First-principles data

Q: What does r2SCAN+rVV10 give for Ca2CuGa3Al4 (space group P-4m2)?
A: The E_form is -0.37 eV/atom.

Task: estimate the LDA result for cubic TaRh (space group Pm-3m).
Answer: average volume per atom 15.4 Å³ per atom

Task: estimate the GFN1-xTB (tight binding) result for trigonal W4S7Te (space group P3m1).
Answer: average volume per atom 17.3 Å³ per atom

Q: What does r²SCAN give for monoclinic SrAuO2 (space group C2/m) ([010] axis strained uniaxially by -1.5%)?
A: The strain energy Es is 1.879 meV per atom and the stress along the uniaxial loading direction (positive for tension) is -2.358 GPa.

Task: estimate the SG4 result for rhombohedral Ga2Al2N3P (space group R3m) (-0.5% biaxial strain parallel to (0001)).
Answer: density of states N(E) averaged over approximately EF ± 0.2 eV 0.106 states/eV per atom

Task: estimate the HSE12 result for orthorhombic TiZr2C2 (space group Immm).
Answer: calculated bandgap energy 0.00 eV

Q: What does HSE give for tetragonal Y2PdMn3Sn4 (space group P-4m2)?
A: The E_form is -0.39 eV/atom.

Q: What does PBEsol+SOC give for cubic SmPd3B (space group Pm-3m)?
A: The net magnetic moment μ is 1.11 Bohr magnetons per atom.

Task: estimate the GGA-PBEsol result for Rh3Co5 (space group I-4m2) (on the lattice of Rh3Ir5).
Answer: net magnetic moment μ 1.50 Bohr magnetons per atom

Q: What does r2SCAN+D3(BJ) give for HgInBr4 (space group P-1)?
A: The effective mass of electrons is 0.93 mₑ.

Q: What does HSE12s give for SrNi2Ga5 (space group Immm)?
A: The average volume per atom is 17.2 Å³ per atom.

Q: What does HSE give for tetragonal Ca2Ir4ZnSi3 (space group P-4m2)?
A: The compression modulus is 162 GPa.

Q: What does MACE-MPA-0 (machine-learned potential) give for orthorhombic Mo5Co (space group Cmmm)?
A: The E_form is 0.13 eV/atom.

Task: estimate the MS2 result for hexagonal HfTe (space group P6_3/mmc) (remark: doubtful: it includes the strain energy of another functional's geometry).
Answer: E_form -0.69 eV/atom

Task: estimate the HSE result for monoclinic YbCo2O4 (space group P2/m) (remark: 4f moments left out).
Answer: largest atomic spin magnetic moment 1.882 Bohr magnetons

Task: estimate the HSE result for rhombohedral KTlI2 (space group R-3m).
Answer: calculated bandgap energy 3.83 eV

Q: What does r²SCAN give for tetragonal PbMn4Se2Te3 (space group I-4m2)?
A: The average volume per atom is 31.9 Å³ per atom.

Q: What does MACE-MPA-0 (machine-learned potential) give for rhombohedral KLaIn2Cl6 (space group R3)?
A: The E_form is -1.81 eV/atom.

Q: What does r²SCAN give for tetragonal AgAl5 (space group P4/mmm)?
A: The compression modulus is 97 GPa.

Task: estimate the SCC-DFTB+LJ (tight binding) result for monoclinic C20H18 (space group C2) (+3.6% biaxial strain parallel to (001)).
Answer: calculated bandgap energy 3.65 eV

Q: What does r²SCAN give for BaSnBi2 (space group Cmcm) (+3% biaxial strain in the (100) plane)?
A: The lattice constant a is 4.687 Å, the length of lattice vector b is 12.93 Å, the c-axis lattice parameter is 9.472 Å, the mass per unit volume is 7.801 g/cm^3, the average nearest-neighbor distance ⟨dNN⟩ is 3.325 Å and the shortest Ba–neighbor distance in the first coordination shell is 3.628 Å.

Q: What does HSE give for triclinic ScAgSn2Se4 (space group P-1) (P2/m ordering)?
A: The calculated bandgap energy is 0.74 eV.

Q: What does PET-OMat-S (machine-learned potential) give for trigonal In6P4AsSb (space group P3m1)?
A: The average volume per atom is 28.5 Å³ per atom.

Q: What does rev-vdW-DF2 give for Hf2Zr2NbS10 (space group P3m1) (at 2 GPa)?
A: The average volume per atom is 20.5 Å³ per atom.

Q: What does LDA give for W3MoS8 (space group Imm2) (remark: doubtful)?
A: The effective mass of electrons is 0.58 mₑ.

Task: estimate the vdW-DF-C09 result for LiNbIrTl (space group F-43m) (on the lattice of LiNbIrAl).
Answer: effective mass of electrons 0.32 mₑ

Task: estimate the GGA-PBEsol result for trigonal Al2WO6 (space group P-31m).
Answer: calculated bandgap energy 2.39 eV

Q: What does HSE give for FeRu5Si4 (space group P4/mmm) (remark: not the ground state)?
A: The electron spin polarization in an energy window around EF is 2.77 % and the largest atomic spin magnetic moment is 3.670 Bohr magnetons.

Task: estimate the GGA-PBEsol result for monoclinic Pb2SiGe2 (space group Cm) ([100] axis strained uniaxially by -2%).
Answer: average volume per atom 28.1 Å³ per atom

Task: estimate the r²SCAN result for Au2In2Sb (space group P-3m1) (-2% biaxial strain in the (0001) plane).
Answer: lattice constant a 4.371 Å, c-axis lattice parameter 7.216 Å, mass per unit volume 10.37 g/cm^3, average nearest-neighbor distance ⟨dNN⟩ 2.800 Å, shortest Au–neighbor distance in the first coordination shell 2.765 Å and distance from gold to the furthest atom in its first coordination sphere 3.067 Å

Task: estimate the MACE-MPA-0 (machine-learned potential) result for tetragonal Hg5S4Te (space group I-4).
Answer: lowest Γ-point phonon frequency excluding acoustic modes (imaginary reported as negative) 20.97 cm^-1

Q: What does TM give for orthorhombic IrAl2BiO8 (space group Cmmm) (keeping the IrIn2BiO8 lattice)?
A: The net magnetic moment μ is 0.16 Bohr magnetons per atom.